Computed values

KLaSi4 (Pmmm) was studied in DFT (PBE), where its volume equals 26.4 Å³/atom.

Within DFT (PBE), ordered Sc0.5Ga0.5N (P-4m2, #115) is found to have a volume of 13.3 Å³/atom.

Within PET-MAD-S 1.6 (machine-learned potential), ZrTi2MoN4 (R3m) (+1.2% biaxial strain in the (10-10) plane) is found to have a volume of 10.4 Å³/atom.

ordered Zr0.25Hf0.75O2 (Cmmm, #65) was studied in MACE-MPA-0 (machine-learned potential), where its volume equals 12.9 Å³/atom.